DFT results

Formula	Symmetry	System	Functional	Remark	Result
MgCuS2	No. 12	(100) facet, t_film = 6.7 Å	RPBE	doubtful: it includes the strain energy of another functional's geometry	surface energy 0.3 J/m^2
ZnMg3Si4N8	No. 1	neutral N vacancy (site 2 of 8), calculated in a cell of 32 atoms	GGA-PBEsol	-	largest atomic shift in the host crystal 0.139 Å
NbAlMg2O6	No. 146	neutral Al vacancy, calculated in a cell of 40 atoms	RPBE	-	total magnetic moment per cell 3 Bohr magnetons; largest local magnetic moment (spin contribution) 0.352 Bohr magnetons
Mg3ZnF8	Pmmm	neutral Mg vacancy (site 3 of 3), 36-atom cell, from the pure elements	SevenNet-0+D3(BJ) (machine-learned potential)	-	ΔE_f 12.0 eV
BAlN2	-	(11-20)-oriented slab, approximately 9 Å thick, indexed in the ordered unit cell, with Sb on the outermost Al sites	DFT-LDA	-	valence band maximum below the vacuum level 5.2 eV
Cd4SeTe3	No. 25	-	r²SCAN	-	cell length a 4.566 Å; unit-cell edge length b 9.136 Å; lattice parameter c 6.437 Å
monoclinic zirconia	No. 14	(100) facet, t_film = 15.2 Å	GGA-PBEsol	-	mean NN distance 2.054 Å; separation of the film's two opposite outermost atomic planes 14.35 Å; shortest nearest-neighbor distance 1.952 Å
InY7O12	No. 6	-	GGA-PBEsol	-	volume 13 Å3/atom
InGaAl2O6	R3	-	GGA-PBE	-	enthalpy of formation -2.3 eV per atom
Al2NP	No. 160	neutral H at an interstitial site, vs. pure elements, 28 atoms/cell	GGA-PBEsol	-	ΔE_f 0.7 eV
TaLaSr2As4	No. 12	(100) facet, t_film = 21.4 Å	r²SCAN	doubtful: it includes the strain energy of another functional's geometry	surface energy 1.2 J/m^2
Zr4CN3	No. 166	Nb incorporated on the Zr sublattice (next to 3 C and 3 N), sublattice concentration 1/16	r2SCAN+rVV10	-	near-Fermi-level density of states (DOS, window half-width ≈ 0.4 eV) 0.277 states/eV per atom